Computed values

Compound & Symmetry & Case & Method & Remark & Result \\
\hline
polar orthorhombic (Pca21) ZrO2 with N on 1.56% of the anion sites and H on 1.56% of the anion sites & - & stress-free, Zr32O62NH cell, single domain, axis 1 the long one and 3 along the polarization as counted from fluorite & r2SCAN+rVV10 & not checked against measurements & e33 piezoelectric coefficient -1.45 C m⁻²; e31 piezoelectric coefficient -1.55 C m⁻²; e32 piezoelectric coefficient -1.83 C m⁻²; e15 piezoelectric coefficient -0.24 C m⁻²; e24 piezoelectric coefficient 0.68 C m⁻² \\
HfZrO4 & Pc & S on O's site, on the O site with 2 Hf + 2 Zr neighbours at a mean 2.19 Å, net spin 1 μB at charge +5 and 0 μB at charge +4, in a metastable form at charge +4 & HSE06 hybrid DFT & it has rearranged away from the named sites; one charge is never the lowest (negative U); an unsure charge correction; a lower structure may be missing; the host also self-traps holes; such energies were too low in their lab check & vertical optical ionization energy, hole to the valence band, initial charge state +5 3.33 eV \\
thermal ALD of Ni$_2$Al$_3$ on Al-terminated Ni$_2$Al$_3$(10$\bar{1}$1) using Ni(PF$_3$)$_4$ and then AlH(CH$_3$)$_2$ & - & doses: 10 Pa for 2 s then 100 Pa for 10 s, with 5 s purges & a mean-field microkinetic model on r2SCAN+rVV10//rev-vdW-DF2 (worse than guessing on published processes) & this model missed its lab check; the cycles deposit an excess of the co-reactant's metal; the co-reactant alone keeps depositing its own metal & net GPC (Al, 100 °C) 12 atoms/nm²; net GPC (Ni, 100 °C) 0.00 atoms/nm² \\
free-standing (010) slab of polar orthorhombic (Pca21) HfO$_2$ with 6 cation layers & - & polar axis c, 2×1 cell, bare, doped with 2 La for Hf and 1 O vacancy per 53 Å² cell, dopants in the second cation layer at the face with the higher vacuum level before doping & r2SCAN on r2SCAN+rVV10 geometries & the same calculation in r2SCAN+rVV10 missed its lab check; includes the doped film's leaving its phase with the dopants in the middle & segregation energy E$_{seg}$ relative to the centre of the film (negative if favourable) -0.052 eV per La \\
earliest first-order saddle point in the aqueous OH⁻ cleavage of the Si-Si linkage of SiH$_2$(SiH$_3$)-SiH$_3$, a cluster representing silicon & - & 6 further explicit waters, etchant at 1 mol/L, associative path; at this point: Si-O forms & B3LYP-D4/C-PCM & - & distance between the central Si and the leaving Si 2.341 Å; imaginary-mode frequency ν$_i$ (magnitude) 89 cm⁻¹; Si-O distance (forming bond) 2.207 Å; bond angle between the attacking and departing groups 83 deg \\
wurtzite aluminium nitride & #186 & C-Hf pair (CN–HfAl), charge +1, spin 1/2, about C3v symmetry, nucleus: Al with 4 N at 1.88 to 1.95 Å, 7.05 Å from the atom with the most spin & PBEsol on HSE06 geometries & the isotropic part lacks core polarization & a$_{iso}$(²⁷Al) 0.41 MHz; axial part b of the aluminum-27 hyperfine interaction (A∥ = A$_{iso}$ + 2b) 0.36 MHz \\
(100)-oriented Si$_{0.5}$Ge$_{0.5}$ (2×1 reconstruction, starting termination of one H per dimer atom, subsequent HCl uptake of 3.3 nm⁻²) & - & recoil ejection of H from the surface, kick along the outward normal to the H atom, which has 1 H-Ge bond to the surface and lies 2.10 Å below the highest atom, 1.22 nm² cell at 0 K & r2SCAN molecular dynamics & not checked against measurements; from the kinematics of one elastic head-on hit from behind, so not a sputtering threshold & minimum He projectile energy E$_{min}$ for the threshold recoil 5.06 eV; minimum Ne projectile energy E$_{min}$ for the threshold recoil 17.9 eV; minimum Ar projectile energy E$_{min}$ for the threshold recoil 33.8 eV; minimum Kr projectile energy E$_{min}$ for the threshold recoil 69.2 eV; minimum Xe projectile energy E$_{min}$ for the threshold recoil 107 eV; critical electron-beam energy for recoil ejection 1.49 keV \\
chlorine-covered germanium (001) 2×1 surface & - & reaction SiH2Cl2(g) + Cl* → H* + SiHCl3(g) (exchange with a surface group; the two bonds swap partners) at a surface Ge atom, 2.56 nm² cell & ωB97M-V//r2SCAN+rVV10 with a CCSD(T) cluster correction & not checked against measurements & adsorption energy before reaction (negative if bound) -0.28 eV; energy of reaction between isolated reactants and isolated products -0.36 eV; energy of reaction from isolated reactants to adsorbed products, before any product desorbs -0.62 eV; desorption energy of the gaseous product 0.26 eV \\
α-cristobalite SiO2(101) with 4.9 single silanols per nm² & - & band of the O-H stretch of weakly hydrogen-bonded OH bonded to Si (the lower in wavenumber of 2 such; one mode per cell) at the reacting site before the step O-Hf(C5H5)2Cl* + H2O → O-Hf(C5H5)2(OH)* + HCl (earlier: HfCp2Cl2 binds at O-H and loses Cl as HCl), 1.6 nm² cell & rev-vdW-DF2 & not checked against measurements & IR band intensity per simulation cell (electric field along the surface normal) 100 km/mol \\
gaseous Ni(PH3) & - & name: (phosphine)nickel & binary-encounter-Bethe (BEB) theory on G0W0 levels//ωB97X-D3(BJ) & not checked against measurements & total electron-impact ionization cross section at 8 eV 0.732 Å²; total electron-impact ionization cross section at 10 eV 1.58 Å²; total electron-impact ionization cross section at 12 eV 2.35 Å²; total electron-impact ionization cross section at 15 eV 3.68 Å²; total electron-impact ionization cross section at 20 eV 5.84 Å²; total electron-impact ionization cross section at 30 eV 8.69 Å² \\
a-HfO$_2$-coated a-Al$_2$O$_3$ & - & Hf atom (bonded to 1 H at 1.98 Å and 5 O at 2.00 to 2.16 Å; bonded to the added H; 0.9 Å into the amorphous HfO2 from the interface) at interstitial H (charge -1; 2.3 Å into the amorphous HfO2 from the interface) in a stack & HSE06 ΔSCF & atoms' shifts narrowly missed their lab check; one small model of the interface; the frozen core made Hf's shifts 21% too large in test molecules & XPS binding-energy shift of Hf 4f from the same atom's defect-free value -0.63 eV \\
vitreous GeSe & - & reaction Ge-Se + HF → Ge-F + H-Se of one molecule with one Ge-Se bond, at one 2.37 Å bond picked as typical, with the attacked Ge bonded to 2 Se and 2 Ge, and the leaving Se to 2 Ge at an angle of 107° to the bond & r2SCAN on r2SCAN+rVV10 geometries & not checked against measurements; a learned potential made the glass; other bonds change too & initial-state energy (molecule next to the bond) referenced to the free gas and the bare glass 0.42 eV \\
monoclinic hafnium(IV) oxide & #14 & Hf-site Co (CoHf), charge -2, 3 unpaired electrons & GGA-PBEsol & - & on-site force constant of Co along the softest direction 6.4 eV/Å²; middle eigenvalue of the on-site force-constant matrix of Co 7.8 eV/Å²; maximum principal value of the onsite force-constant tensor Φ$_{ii}$ of the cobalt atom 9.0 eV/Å² \\
zinc-blende gallium monophosphide & - & Si-H pair (Si$_{\mathrm{Ga}}$–H$_{\mathrm{i}}$), charge 0, C3v symmetry, local vibrational mode: the highest of 4, mainly a stretch of Si-H & HSE06 at r2SCAN's lattice & - & harmonic vibrational frequency (64-site supercell, single k-point) 1831 cm⁻¹ \\
layered hexagonal (held flat) Al0.75Sc0.25N with Ti on 8.33% of the cation sites and C on 8.33% of the anion sites & - & stress-free, one quasi-random Al32Sc12Ti4C4N44 cell & HSE06 on r2SCAN+rVV10 geometries & not checked against measurements & E − E$_{wz}$ 87.2 meV per formula unit \\
carborundum (SiC) & #186 & decohesion at a (0001) layer of interstitial hydrogen atoms, 4H polytype, 6.1 H per nm² or 1 per 2 primitive cells of the plane, neutral cell, cut between atomic planes 1.89 Å apart, with Si outermost on one side and C on the other & HSE06 on r2SCAN geometries & not checked against measurements; may depend on the slab's thickness & change in relaxed ideal work of fracture per H atom (energy at the new surface minus that in the bulk, negative if embrittling) -5.14 eV; relative change in relaxed cleavage energy compared with the pristine crystal -69.5 %; relaxed cleavage energy (sum over both faces) 2.20 J/m2 \\